compound & space group & case & theory & remark & isotropic ⁷³Ge hyperfine constant [MHz] & ⁷³Ge dipolar hyperfine constant T (A∥ = a$_{iso}$ + 2T) [MHz] \\
\hline
rutile GeO$_2$ & P4$_2$/mnm, #136 & Mo-on-Ge substitution, charge 0, spin 1, about D2h symmetry, nucleus: Ge with 6 O at 1.86 to 1.91 Å, 3.47 Å from the atom with the most spin, mean of 4 alike & r2SCAN on HSE06 geometries & the isotropic part lacks core polarization & -8.62 & -0.26 \\
zinc-blende SiGe & - & Ta-on-Si substitution, an ordered alloy, charge 0, spin 1/2, about D2d symmetry, nucleus: Ge with 3 Si at 2.39 to 2.40 Å and 1 Ta at 2.53 Å, 2.53 Å from the atom with the most spin, mean of 4 alike & DD-PBE0 on HSE06 geometries & the isotropic part lacks core polarization & 12.1 & 0.45 \\
Ge & - & substitutional Co impurity, at the measured lattice, charge 0, spin 1/2, about C3v symmetry, nucleus: Ge with 4 Ge at 2.44 to 2.45 Å, 4.01 Å from the atom with the most spin, mean of 3 alike & HSE06 & may be spin-contaminated; the isotropic part lacks core polarization & -14.6 & -0.96 \\